AlZnAuNb [#47] / r2SCAN / magnitude of e²qQ/h at the Au site: 391 MHz / highest ν<sub>NQR</sub>(Au): 196 MHz
AuCu<sub>2</sub>Ni [#119] / r2SCAN / magnitude of e²qQ/h at the Au site: 54.0 MHz / highest ν<sub>NQR</sub>(Au): 27.0 MHz
InPtIrSc [#119] / r2SCAN / magnitude of e²qQ/h at the Ir site: 151 MHz / highest ν<sub>NQR</sub>(Ir): 75.5 MHz / electric field gradient V<sub>zz</sub> at Pt: 12.1 ×10²¹ V/m² / electric field gradient asymmetry η at the platinum nucleus: 0.00
Ga<sub>3</sub>IrCa<sub>3</sub>Ge<sub>2</sub> [#189] / r2SCAN / magnitude of e²qQ/h at the Ir site: 224 MHz / highest ν<sub>NQR</sub>(Ir): 112 MHz
Zn<sub>6</sub>Ir<sub>2</sub>Mg [#166] / r2SCAN / magnitude of e²qQ/h at the Ir site: 158 MHz / highest ν<sub>NQR</sub>(Ir): 79.2 MHz
Au<sub>2</sub>AgPt [#123] / r2SCAN / magnitude of e²qQ/h at the Au site: 120 MHz / highest ν<sub>NQR</sub>(Au): 67.9 MHz
AuIr<sub>3</sub>Sr<sub>2</sub>Ge<sub>4</sub> [#115] / r2SCAN / magnitude of e²qQ/h at the Au site: 231 MHz / highest ν<sub>NQR</sub>(Au): 116 MHz
Ir<sub>2</sub>Rh<sub>6</sub>V [#12] / r2SCAN / magnitude of e²qQ/h at the Ir site: 77.0 MHz / highest ν<sub>NQR</sub>(Ir): 39.4 MHz
HgCu<sub>2</sub>SrBa<sub>3</sub>Tl<sub>2</sub>O<sub>10</sub> [#107] / r²SCAN+U / magnitude of e²qQ/h at the Hg site: 739 MHz / highest ν<sub>NQR</sub>(Hg): 370 MHz
InPd<sub>2</sub>Ba<sub>5</sub> [#140] / r2SCAN / magnitude of e²qQ/h at the In site: 57.6 MHz / highest ν<sub>NQR</sub>(In): 9.60 MHz
AlGaIr<sub>2</sub>Ni<sub>2</sub>Ti<sub>2</sub> [#115] / r2SCAN / magnitude of e²qQ/h at the Ir site: 178 MHz / highest ν<sub>NQR</sub>(Ir): 90.1 MHz
Lu3Ir2Hg [P4/mmm] / r2SCAN / magnitude of e²qQ/h at the Hg site: 33.3 MHz / highest ν<sub>NQR</sub>(Hg): 16.6 MHz
CoAu2Zn8 [Immm] / r2SCAN / magnitude of e²qQ/h at the Au site: 151 MHz / highest ν<sub>NQR</sub>(Au): 78.4 MHz
Y4RuIr [P21/c] / r2SCAN / magnitude of e²qQ/h at the Ir site: 315 MHz / highest ν<sub>NQR</sub>(Ir): 158 MHz
Ga<sub>2</sub>Pt<sub>2</sub>PdSr [#164] / r2SCAN / magnitude of e²qQ/h at the Pd site: 5.60 MHz / highest ν<sub>NQR</sub>(Pd): 1.68 MHz / electric field gradient V<sub>zz</sub> at Pt: 14.7 ×10²¹ V/m² / electric field gradient asymmetry η at the platinum nucleus: 0.00
Cs2HgPdCl6 [I4/mmm] / r²SCAN+rVV10 / magnitude of e²qQ/h at the Hg site: 442 MHz / highest ν<sub>NQR</sub>(Hg): 221 MHz
In<sub>3</sub>Au<sub>2</sub>Pd<sub>2</sub> [#65] / r2SCAN / magnitude of e²qQ/h at the Au site: 139 MHz / highest ν<sub>NQR</sub>(Au): 77.5 MHz
InIrSr<sub>2</sub>C [#123] / r2SCAN / magnitude of e²qQ/h at the Ir site: 1534 MHz / highest ν<sub>NQR</sub>(Ir): 767 MHz
Sn<sub>2</sub>PdIrLa [#129] / r2SCAN / magnitude of e²qQ/h at the Ir site: 102 MHz / highest ν<sub>NQR</sub>(Ir): 51.1 MHz
Hg<sub>2</sub>KCs<sub>3</sub>Cl<sub>8</sub> [#164] / r²SCAN+rVV10 / magnitude of e²qQ/h at the Hg site: 195 MHz / highest ν<sub>NQR</sub>(Hg): 97.4 MHz
AuCuF<sub>4</sub> [#140] / r2SCAN / magnitude of e²qQ/h at the Au site: 220 MHz / highest ν<sub>NQR</sub>(Au): 114 MHz
CaIr4Ga6 [I-42m] / r2SCAN / magnitude of e²qQ/h at the Ir site: 489 MHz / highest ν<sub>NQR</sub>(Ir): 245 MHz
Zn<sub>3</sub>AuPtIrZr<sub>3</sub> [#174] / r2SCAN / magnitude of e²qQ/h at the Au site: 277 MHz / highest ν<sub>NQR</sub>(Au): 138 MHz
IrMoTa<sub>6</sub> [#139] / r2SCAN / magnitude of e²qQ/h at the Ir site: 50.5 MHz / highest ν<sub>NQR</sub>(Ir): 25.3 MHz